Computed values

H2TeO4 [P21/c] by r2SCAN+rVV10 → occupation n_1s per H atom 0.3, centroid of the occupied H 1s PDOS (E<sub>VBM</sub> = 0) -6.05 eV, occupation n_5s per Te atom 0.7, centroid of the occupied Te 5s PDOS (E<sub>VBM</sub> = 0) -10.27 eV, occupation n_5p per Te atom 1.3, centroid of the occupied Te 5p PDOS (E<sub>VBM</sub> = 0) -5.98 eV
Mg6Pd5Sb [Immm] by DFT (r2SCAN) → occupation n_4d per Pd atom 9.7, occupied Pd 4d band center relative to the Fermi level -3.09 eV, occupation n_5s per Sb atom 1.8, occupied Sb 5s band center relative to the Fermi level -9.81 eV, occupation n_5p per Sb atom 4.4, occupied Sb 5p band center relative to the Fermi level -3.65 eV
U<sub>2</sub>Cu<sub>2</sub>As<sub>3</sub>O [P4/nmm] by DFT (r2SCAN) → occupation n_6d per U atom 2.2, occupied U 6d band center relative to the Fermi level -4.15 eV, occupation n_5f per U atom 2.9, occupied U 5f band center relative to the Fermi level -0.77 eV, occupation n_3d per Cu atom 9.7, occupied Cu 3d band center relative to the Fermi level -3.18 eV
Tl<sub>3</sub>HgSe<sub>2</sub> [C2/m] by r2SCAN+rVV10 → occupation n_6s per Tl atom 1.7, occupied Tl 6s band center relative to the Fermi level -5.41 eV, occupation n_6p per Tl atom 1.3, occupation n_5d per Hg atom 9.9, occupied Hg 5d band center relative to the Fermi level -6.82 eV, occupation n_4p per Se atom 4.6